Within rev-vdW-DF2, the transition state for diffusion of F into the Ni-terminated δ-Ni2Si(100) surface (axes b < a < c, the most weakly bound atom of an adsorbed layer of 5.7 F atoms/nm² (3 per cell), with the others left on the surface, between its most stable site on the surface and that up to 2.15 Å deep) (remark: the saddle leads to a state with another adatom moved) is found to have a vertical position of F above the clean surface's outermost atoms of -1.40 angstrom, a F–Ni nearest-neighbour distance of 2.09 angstrom, a F–Si nearest-neighbour distance of 2.23 angstrom, a d(F–F) to the nearest other atom of the adlayer of 3.79 angstrom and a Bader charge on F of -0.75 e.
Within r²SCAN on r²SCAN+rVV10 geometries, the adsorbed product of the step O-H* + SiMe3(NMe2) → O-SiMe3* + HNMe2 on hydroxylated wurtzite ZnO(10-10) slab with surface densities of 3.0 terminal OH, 3.0 bridging OH and 3.0 H2O per nm² (at a coverage of 0.75/nm²) (remark: the product may have lower forms) is found to have an adsorbate-induced vacuum level shift relative to the adsorbate-free surface of 0.09 eV.
Within r²SCAN+rVV10, Zr_S defect in a free-standing 2H-WS2 monolayer (remark: such values missed their lab check) is found to have an E(+1/0) - E_VBM of 0.14 eV, an E_CBM - E(+1/0) of 1.83 eV and a (+1/0) transition level referenced to vacuum of -5.81 eV.
The vacancy-carbon pair (V_B–C_As) in cubic BAs (space group F-43m, no. 216) (charge 0, C3v symmetry, local vibrational mode: the highest of 5, 2-fold degenerate) was studied in HSE06 at r²SCAN's lattice (remark: another spin is lower in r2SCAN), where its harmonic vibrational frequency (64-site supercell, single k-point) equals 921 1/cm.
An O atom (bonded to 1 In and 2 Ga; 3.10 Å from the defect) at interstitial H (charge -1; as a hydroxyl; nearest metals Ga at 2.5 Å, In at 2.7 Å, Ga at 2.7 Å, Ga at 2.9 Å and Ga at 2.9 Å) in amorphous In-Ga oxide (In:Ga = 1:5) was studied in r2SCAN meta-GGA (remark: not checked against measurements; a learned potential made the glass; metals trap two of the electrons, and in HSE06 such forms are almost never as stable as charge +1; without the cell's charged background, about 0.2 eV higher per unit of positive charge; with the core hole its sign may differ), where its initial-state O 1s core-level binding energy shift relative to the O average in the defect-free film equals -0.18 eV and its defect-induced initial-state shift in the O 1s binding energy of the same atom equals -0.06 eV.
gaseous TiFCl2 (name: dichlorofluorotitanium) was studied in binary-encounter-Bethe (BEB) theory on Hartree-Fock orbitals with an ωB97M-V threshold (remark: not checked against measurements), where its 10 eV total electron ionisation (EI) cross-section equals 0.0189 Å², its 12 eV total electron ionisation (EI) cross-section equals 0.119 Å², its 15 eV total electron ionisation (EI) cross-section equals 0.913 Å² and its 20 eV total electron ionisation (EI) cross-section equals 3.16 Å².
Within LAK on r²SCAN geometries, an O atom (of a hydroxyl; neighbours Ga at 1.83 Å (which has 4 O), In at 2.19 Å (6 O); H at 0.973 Å; 0.97 Å from the defect) at interstitial H (charge -1; as a hydroxyl; nearest metals Ga at 2.3 Å, In at 2.6 Å, In at 2.8 Å, In at 2.8 Å and Ga at 3.0 Å) in amorphous mixed oxide of indium, gallium and zinc in the atomic proportions 3:1:2 (remark: such values missed their lab check; a learned potential made the glass; it may ionize in a larger cell; metals trap two of the electrons, and in HSE06 such forms are almost never as stable as charge +1; the sign means little, as η is near 1) is found to have a nuclear quadrupole coupling constant C_Q of ¹⁷O of -6.24 MHz and a quadrupolar asymmetry parameter ηQ of 0.81.
H2 adsorbed on Ru(0001) already carrying 5.9 CO adsorbates per square nanometre (surface cell area 1.02 nm²) was studied in RPBE//rev-vdW-DF2 (remark: the same calculation in rev-vdW-DF2 missed its lab check on clean surfaces), where its ΔE_ads (negative for stable adsorption) equals -0.08 eV.
A Ga atom (bonded to 4 O; 2.95 Å from the defect) at interstitial H (charge +1; as a hydroxyl; nearest metals Ga at 2.3 Å, Zn at 2.3 Å, Ga at 2.7 Å, Ga at 3.0 Å and Ga at 3.6 Å) in amorphous GaZnO_x (Ga/Zn = 5/1) was studied in r2SCAN meta-GGA (remark: not checked against measurements; a learned potential made the glass; without the cell's charged background, about 0.2 eV higher per unit of positive charge; with the core hole its sign may differ), where its initial-state Ga 1s core-level binding energy shift relative to the Ga average in the defect-free film equals 0.12 eV and its defect-induced initial-state shift in the Ga 1s binding energy of the same atom equals -0.13 eV.
Within r²SCAN molecular dynamics, the recoil ejection of W from the surface of tungsten (110) (clean starting surface, added oxygen coverage 10.6 nm⁻²) (W kicked along the outward surface normal with 17.97 eV, bonded by 10 W-W and 3 W-O bonds, 1.16 Å beneath the topmost atom, 0.85 nm² supercell, T = 0 K, single trajectory) is found to have a peak magnitude of the restoring force acting on the W recoil of 6.41 eV/Å, an outward z-displacement of W at max. force of 2.89 angstrom, an emission angle with respect to the normal at the moment the tungsten escapes the surface of 23 °, a kinetic energy of W parallel to the surface at the moment of escape of 0.31 eV, a lattice kinetic energy as the departing W atom clears the slab of 1.83 eV and a Δr_max of the slab atoms as the ejected W comes clear of 1.42 angstrom.
Al on Zr's site next to Ge on Zr's site in monoclinic ZrO2 (space group P21/c) (charge 0, spin 1/2, about C1 symmetry, nucleus: O with 1 Al at 1.96 Å and 2 Zr at 2.02 to 2.04 Å, 2.5 Å from the atom with the most spin) was studied in DD-PBE0 on HSE06 geometries (remark: a lower, rearranged state exists), where its ¹⁷O isotropic hyperfine coupling constant equals -8.24 MHz, its anisotropic part b of the ¹⁷O hyperfine interaction (A∥ = a_iso + 2b) equals -8.20 MHz, its ¹⁷O nuclear quadrupole coupling e²Qq/h equals -0.69 MHz and its site spin magnetisation (Voronoi-cell integration) equals 0.045 electrons.
The band of the torsion of OH bonded to Mo (mixed with the bend of OH bonded to two Al; antisymmetric Al-O stretch of OH bonded to two Al; one mode per cell) at the reacting site after the step O-MoF5* + H2O → O-MoF4(OH)* + HF (earlier: MoF6 binds at O-H and loses F as HF) on hydroxyl-covered (0001) face of alpha-Al2O3 with 15.3 bridged OH groups/nm² (cell area 1.4 nm²) was studied in DFT (PBEsol) (remark: such values missed their lab check in r2SCAN+rVV10; the product may have lower forms; less sure, as it couples to atoms that were held), where its harmonic vibrational frequency equals 541 1/cm.